Task: estimate the r2SCAN result for Ba2Mg10Ge7 in I4/mmm.
Answer: magnetic moment 0.0 μB/atom

Q: What does r2SCAN give for tetragonal ThMnNiGe2 in P42/mmc?
A: The formation energy is -0.6 eV/atom.